First-principles data

We ran HSE12s on Sc2Co2Si [C2/c] and found that its density of states within about 0.2 eV of the Fermi energy is 0.580 states/eV per atom. When a 2D sheet of AuCoF6 is calculated with HSE06, the calculated widest band gap in the vicinity of the Fermi level is 3.399 eV, the calculated energy gap between occupied and unoccupied states is 3.399 eV and the largest local magnetic moment (spin contribution) is 3.137 μB. We ran PBEsol on a (100) slab of SrMnRhGe2 (roughly 8 angstroms thick) and found that its total magnetic moment per atom is 0.60 μB/atom. We ran PET-OMat-S (machine-learned potential) on HfNi8 [I4/mmm] and found that its volume per atom is 11.7 Å³/atom. When Sn incorporated on the Al sublattice (SnAl) in Ni5Al [Cmmm] (1 out of 6) is calculated with r2SCAN (remark: doubtful: it includes the strain energy of another functional's geometry), the substitution energy E_sub is 1.49 eV. We ran BEEF-vdW on RuInI6 [C2] (remark: doubtful: it includes the strain energy of another functional's geometry) and found that its ΔH_f is -0.48 eV per atom. We ran r2SCAN on a (110) slab of Mg4Ag5Zn (around 9 angstroms thick, outermost magnesium swapped out for indium) and found that its workfunction is 4.45 eV. We ran r2SCAN+D3(BJ)-ATM on a neutral O interstitial (O(i)) in PdAu [C2/m] (36-atom host supercell) and found that its density of states within about 0.4 eV of the Fermi energy is 0.711 states/eV per atom.